Task: estimate the CHGNet 0.3.0 (machine-learned potential) result for BST 50/50 (space group Fm$\bar{3}$m, no. 225) (uniaxial strain ε = +1.5% along [111]).
Answer: volume 12.8 Å³ per atom

Task: estimate the MS2 result for LiNiAl$_{2}$ (space group Fm$\bar{3}$m, no. 225).
Answer: volume 12.5 Å³ per atom

Q: What does LDA give for KNa$_{2}$Cl$_{3}$ (space group Immm, no. 71)?
A: The volume is 23.1 Å³ per atom.

Task: estimate the PBE+D3(BJ) result for AuBiAsBr (space group R3m).
Answer: volume 30.8 Å³ per atom

Task: estimate the PET-OMAD-S (machine-learned potential) result for NbTaAl6 (space group C2/m).
Answer: volume 15.6 Å³ per atom

Task: estimate the CHGNet 0.3.0 (machine-learned potential) result for Ti$_{2}$IrNiSi$_{2}$ (space group Pmn2$_{1}$, no. 31) ((100)-plane biaxial strain: -1.5%).
Answer: volume 14.0 Å³ per atom

Task: estimate the GGA-PBE result for Sr$_{2}$TiSnO$_{6}$ (space group P4/mmm, no. 123).
Answer: volume 13.0 Å³ per atom

Task: estimate the SevenNet-0 (machine-learned potential) result for Rb$_{3}$AuO$_{2}$ (space group R$\bar{3}$c, no. 167).
Answer: volume 26.6 Å³ per atom